{"formula": "Ba2Fe2OSe2F2", "sg": "I4/mmm", "case": "neutral Fe interstitial, 36-atom cell", "xc": "DFT (r2SCAN)", "density of states within about 0.4 eV of the Fermi level [states/eV per atom]": 0.147, "spin polarisation near the Fermi level [%]": -99.48, "net spin moment of the cell [μB]": 34, "largest spin moment on one atom [μB]": 3.382}